{"formula": "reduced-density amorphous InGaZnO4 (ρ = 5.24 g cm⁻³)", "case": "O atom (bonded to 2 In and 1 Zn; 2.82 Å from the defect) at interstitial H (charge +1; as a hydroxyl; nearest metals Zn at 2.4 Å, In at 2.6 Å, In at 2.9 Å, In at 3.1 Å and Ga at 3.2 Å)", "xc": "r2SCAN", "remark": "not checked against measurements; a learned potential made the glass; without the cell's charged background, about 0.2 eV higher per unit of positive charge; with the core hole its sign may differ", "initial-state contribution to the O 1s binding energy shift from the average over O atoms in the defect-free film [eV]": -0.38, "change in the atom's initial-state O 1s binding energy on introducing the defect [eV]": 0.17}